First-principles data

Si–O bond cleavage in Si(OH)3-OAs(OH)2 (a cluster model of As-doped oxide) by H2F3⁻ in aqueous solution, 3 further explicit waters, etchant at 1 mol/L, associative path by LC-ωPBE-D3(BJ)/SMD//B3LYP-D4 (remark: this method missed its lab check) → Gibbs energy of the reactant complex relative to the separated reactants (25 °C) 5.3 kJ/mol, Gibbs energy of the first transition state relative to the separated reactants (Si-F forms and H transfer, 25 °C) 55.8 kJ/mol, Gibbs energy of the first intermediate relative to the separated reactants (adduct, 25 °C) 35.7 kJ/mol, Gibbs energy of the second transition state relative to the separated reactants (H transfer, 25 °C) 41.2 kJ/mol, Gibbs energy of the second intermediate relative to the separated reactants (adduct, 25 °C) 27.6 kJ/mol, Gibbs energy of the product complex relative to the separated reactants (25 °C) 4.4 kJ/mol
neutral aqueous hydrolysis of Si(OSiH3)F2–OSiH3 (a cluster mimicking SiO2) at the Si–O bond, no further explicit waters, etchant at 1 mol/L, direct path with no adduct by PBE0-D3(BJ)/SMD//B3LYP-D4 (remark: this method missed its lab check) → Gibbs energy of the reactant complex relative to the separated reactants (25 °C) 16.6 kJ/mol, Gibbs energy of the transition state relative to the separated reactants (Si-O forms, Si-O breaks and H transfer, 25 °C) 123.1 kJ/mol, Gibbs energy of the product complex relative to the separated reactants (25 °C) 25.3 kJ/mol